Computed values

| formula | space group | theory | remark | magnetic moment per atom [Bohr magnetons per atom] |
|---|---|---|---|---|
| NbO | Pm-3m | DFT-r2SCAN | - | 0.00 |
| Nd2Mn3Cu9As7 | P-6 | DFT-r2SCAN | 4f moments left out; the magnetic order is undecided | 0.23 |
| RaVSe3 | Cmc21 | DFT-r2SCAN | - | 0.20 |
| Mg2SeS | R3m | DFT-r2SCAN | - | 0.00 |